Calculated properties

PET-OMat-S (machine-learned potential) run on Pb2Cr [P6222, #180] finished: volume per atom = 26 Å³ per atom
HSE06 run on Al3In2PAs4 [Imm2, #44] finished: theoretical energy band gap = 1.9 eV